Calculated properties

r2SCAN+D3 run on monoclinic SbAsO4 (space group P21/m) finished: net magnetization = 0.00 μB per atom